{"compound": "2H-niobium diselenide", "space_group": "P6_3/mmc", "method": "rVV10", "E_form [eV/atom]": -0.79}
{"compound": "VCr2Co6Al3", "space_group": "Immm", "method": "DFT-PBEsol", "E_form [eV/atom]": -0.31}
{"compound": "cesium tellurate", "space_group": "I-42m", "method": "DFT-PBEsol", "E_form [eV/atom]": -1.43}
{"compound": "SrCa4S5", "space_group": "C2/m", "method": "DFT-r2SCAN", "E_form [eV/atom]": -2.47}
{"compound": "SnGe2SiO8", "space_group": "P-4", "method": "AM05", "remark": "doubtful: it includes the strain energy of another functional's geometry", "E_form [eV/atom]": -1.78}
{"compound": "Ba2Au2In", "space_group": "Immm", "method": "DFT-HSE06", "E_form [eV/atom]": -0.64}
{"compound": "NaIrF6", "space_group": "R-3m", "method": "DFT-PBEsol", "E_form [eV/atom]": -1.84}
{"compound": "YMgAl", "space_group": "P-62m", "method": "rev-vdW-DF2", "E_form [eV/atom]": -0.20}